First-principles data

Formula  Symmetry  Case  Method  IP [eV]
(100)-oriented tetragonal BiMgBaF surface  P4/nmm, No. 129  slab thickness = 7.0 Å  HISS+SOC  3.39
monoclinic CdClI  P21/m, No. 11  nanosheet, 3-layer  MVS  7.03